Simulation summary

Within SCAN, hexagonal Nb2Ti (space group P6_3/mmc) (remark: doubtful: the cell and its end members may not have kept one structure) is found to have a mixing energy relative to Ti and Nb in the P6/mmm structure of -1.120 meV per atom.